When a Zn dopant on a Co site (Zn_Co) in FeCoNi2B2 [Cm, #8] (1 in 6) is calculated with r²SCAN, the lattice constant a is 7.063 Å, the lattice constant b is 4.194 Å, the lattice constant c is 5.021 Å, the mean distance from the doped site to its 15 nearest neighbours is 2.505 Å and the change in volume per atom is 0.705 %.
We ran PBEsol+DMFT on a 2D slab of PdTaF6 [C2/m, #12] (2 layers) and found that its largest lasting moment of a d shell in the paramagnet is 0.956 μB and its largest instantaneous moment of a d shell is 0.999 μB.
When the (110) facet of WCr8 [I4/mmm, #139] (12.1 Å film) is calculated with r2SCAN+rVV10, the work function is 4.94 eV.
We ran r²SCAN on the (100) surface of Zr2TaSi2 [P4/mbm] (10.2 Å film) and found that its density of states within about 0.2 eV of the Fermi level is 0.803 states/eV per atom.
We ran r2SCAN+SOC on a Pb dopant on an Al site (Pb_Al) (next to 6 Al and 6 Nb) in Nb3Al5 [P4/mmm, #123] (1 in 20) and found that its substitution energy is 2.19 eV.
When MnPt6Ni5 [P2/m] is calculated with PBEsol+DMFT, the largest lasting moment of a d shell in the paramagnet is 3.526 μB and the largest instantaneous moment of a d shell is 3.698 μB.
We ran GGA-PBEsol on a neutral Mo vacancy (site 1 of 3) in TaMo3Se4Te4 [Cm] (24-atom cell) and found that its density of states within about 0.4 eV of the Fermi level is 0.514 states/eV per atom.
We ran HSE06 on the (110) facet of WRu2Zn [P4/mmm, #123] (4.3 Å film) (remark: doubtful: it includes the strain energy of another functional's geometry) and found that its surface energy is 2.54 J/m2.
When Hf3S2Se3Te [Cm, #8] is calculated with HSE06+D3, the calculated band gap is 0.66 eV.
We ran r²SCAN on K2Pd3Se4 [Fmmm, #69] and found that its volume is 25.9 Å³/atom.
We ran PBEsol+DMFT on the (111) surface of L12 PtNi3 [Pm-3m] (6.2 Å film) and found that its largest lasting moment of a d shell in the paramagnet is 0.610 μB, its largest instantaneous moment of a d shell is 1.062 μB and its mass enhancement of the quasiparticles is 3.243.
When MnFeAl [P4/nmm, #129] is calculated with PBEsol+SOC, the magnetic moment is 0.60 μB/atom.